{"formula": "Cu2SrAsSb", "sg": "P4/nmm", "xc": "SevenNet-0 (machine-learned potential)", "frequency of the lowest Γ-point optical mode (negative values denote imaginary frequencies) [cm-1]": -35.63}